Q: What does DFT (PBE) give for the hexagonal ordered Sn0.5Ge0.5(11-20) surface (space group P63/mmc) (d_slab = 8.2 Å)?
A: The work function is 4.4 eV.

Q: What does PET-MAD-S 1.6+D3(BJ) (machine-learned potential) give for hexagonal ordered Ba0.5Sr1.5H3NSe6 (space group P-6)?
A: The energy of formation is -0.6 eV/atom.

Task: estimate the DFT (PBEsol) result for a neutral Te antisite on the Bi site (Te_{Bi}) (site 1 of 3) in a sheet of Bi3SbTe6 (20-site supercell) (remark: doubtful).
Answer: work function 4.6 eV

Task: estimate the HSE06@PBE result for the hexagonal zinc monosulfide(10-10) surface (d_slab = 6.7 Å).
Answer: theoretical smallest direct gap 3.464 eV
As measured, bulk ZnS (2H, P63mc) has a band gap of 3.91 eV (2 K, gap at Gamma).